DFT results

When CHF2CF2 → C2F4 + H (gas phase) (parent molecule: 1,1,2,2-tetrafluoroethyl radical) is calculated with PBE0-D3(BJ)//ωB97X-D3(BJ) (remark: not checked against measurements), the D_0 is 2.12 eV. We ran B2GP-PLYP-D3(BJ)//ωB97X-D3(BJ) on the gas-phase dissociation TaF4(NHtBu) → TaF3(NHtBu) + F (remark: not checked against measurements) and found that its D_0 is 6.22 eV. We ran B2GP-PLYP-D3(BJ)//ωB97X-D3(BJ) on the gas-phase dissociation nBuSH → nBu + SH (parent molecule: 1-butanethiol) (remark: not checked against measurements) and found that its D_0 is 3.05 eV. We ran PBE0-D3(BJ)//ωB97X-D3(BJ) on the gas-phase dissociation GeEt → Ge + C2H5 (remark: not checked against measurements; an atom's spin-orbit lowering may be too small) and found that its D_0 is 2.40 eV. When the gas-phase dissociation GaH3(PMe3) → GaH2(PMe3) + H is calculated with r²SCAN-D4//ωB97X-D3(BJ) (remark: not checked against measurements), the D_0 is 3.32 eV. When the P + SH dissociation channel of the isolated P(SH) molecule is calculated with r²SCAN-D4//ωB97X-D3(BJ) (remark: not checked against measurements; a ground state's spin is unsure), the D_0 is 2.85 eV. When the Ir + PF3 dissociation channel of the isolated Ir(PF3) molecule is calculated with ωB97M-V//ωB97X-D3(BJ) (remark: not checked against measurements; includes a large, rough spin-orbit shift), the D_0 is 2.41 eV. When the gas-phase dissociation Si(NMe2)3(NEtMe) → Si(NMe2)2(NEtMe) + NMe2 is calculated with PBE0-D3(BJ)//ωB97X-D3(BJ) (remark: not checked against measurements), the D_0 is 4.01 eV. We ran B2GP-PLYP-D3(BJ)//ωB97X-D3(BJ) on cleavage of the InBr3–CO bond in gas-phase InBr3(CO) (remark: not checked against measurements) and found that its D_0 is 0.32 eV. When the gas-phase dissociation C2F2 → CF + CF (parent molecule: difluoroacetylene) is calculated with PBE0-D3(BJ)//ωB97X-D3(BJ) (remark: not checked against measurements), the D_0 is 5.08 eV. We ran B2GP-PLYP-D3(BJ)//ωB97X-D3(BJ) on the gas-phase dissociation WOF4(AsH3) → WOF3(AsH3) + F (remark: not checked against measurements) and found that its D_0 is 5.16 eV. When the gas-phase dissociation Si(OH)(OtBu)3 → Si(OtBu)3 + OH is calculated with ωB97M-V//ωB97X-D3(BJ) (remark: not checked against measurements), the D_0 is 5.99 eV. When the gas-phase dissociation PGMEA → CH3OCH2CH(O)CH3 + CH3CO (parent molecule: 1-methoxy-2-propyl acetate) is calculated with r²SCAN-D4//ωB97X-D3(BJ) (remark: not checked against measurements), the D_0 is 4.03 eV. When the gas-phase dissociation ZnEt2(thf) → ZnEt(thf) + C2H5 (thf: tetrahydrofuran) is calculated with PBE0-D3(BJ)//ωB97X-D3(BJ) (remark: not checked against measurements), the D_0 is 2.76 eV. We ran B2GP-PLYP-D3(BJ)//ωB97X-D3(BJ) on the gas-phase dissociation ZnEt2(SMe2) → ZnEt2 + Me2S (remark: not checked against measurements) and found that its D_0 is 0.30 eV. We ran ωB97M-V//ωB97X-D3(BJ) on the gas-phase dissociation Ir(MeCp)(C2H4) → Ir(MeCp) + C2H4 (remark: not checked against measurements) and found that its D_0 is 2.97 eV. When cleavage of the CF3CH2OCF2–CHF2 bond in gas-phase CF3CH2OCF2CHF2 (parent molecule: 1,1,2,2-tetrafluoroethyl 2,2,2-trifluoroethyl ether) is calculated with PBE0-D3(BJ)//ωB97X-D3(BJ) (remark: not checked against measurements), the D_0 is 3.78 eV. We ran PBE0-D3(BJ)//ωB97X-D3(BJ) on SiH4 → SiH3 + H (gas phase) (remark: not checked against measurements) and found that its D_0 is 3.70 eV. We ran r²SCAN-D4//ωB97X-D3(BJ) on CF3CHF → CF3CF + H (gas phase) (parent molecule: 1,2,2,2-tetrafluoroethyl radical) (remark: not checked against measurements) and found that its D_0 is 4.39 eV. When the gas-phase dissociation SiPh(OMe) → Si(OMe) + Ph is calculated with ωB97M-V//ωB97X-D3(BJ) (remark: not checked against measurements), the D_0 is 3.75 eV. We ran ωB97M-V//ωB97X-D3(BJ) on HfF4 → HfF3 + F (gas phase) (remark: not checked against measurements) and found that its D_0 is 6.94 eV. When the gas-phase dissociation PtMe3(OH) → PtMe3 + OH is calculated with r²SCAN-D4//ωB97X-D3(BJ) (remark: not checked against measurements), the D_0 is 3.07 eV. When cleavage of the GeCl3–GeH3 bond in gas-phase Ge(GeH3)Cl3 is calculated with ωB97M-V//ωB97X-D3(BJ) (remark: not checked against measurements), the D_0 is 2.82 eV. We ran PBE0-D3(BJ)//ωB97X-D3(BJ) on the gas-phase dissociation SiEt2Cl → SiEtCl + C2H5 (remark: not checked against measurements) and found that its D_0 is 2.35 eV.